GdScO3 with the perovskite structure, (111) epilayer with -2% biaxial strain, sp. gr. P21/c, pseudocubic a ≤ b ≤ c
functional: PBEsol on r²SCAN+rVV10 geometries
remark: not checked against measurements
average Born effective charge of Gd along the a axis: 3.53 e
average Gd Born charge Z* parallel to b: 4.05 e
⟨Z*cc⟩ of Gd: 4.05 e
average Born effective charge of Sc along the a axis: 3.96 e
average Sc Born charge Z* parallel to b: 4.09 e
⟨Z*cc⟩ of Sc: 4.09 e